{"formula": "InGaZnO4 in the amorphous phase", "case": "O atom (bonded to 1 In and 3 Zn; 2.86 Å from the defect) at an O vacancy (charge +2; the missing O was bonded to 1 Ga and 2 Zn; nearest metals Zn at 1.9 Å, Ga at 2.1 Å, Zn at 2.6 Å, Zn at 2.8 Å and Zn at 3.3 Å)", "xc": "r²SCAN", "remark": "such values missed their lab check; a learned potential made the glass; the sign means little, as η is near 1", "quadrupole coupling C_Q of ¹⁷O [MHz]": 1.99, "field-gradient asymmetry η": 0.90}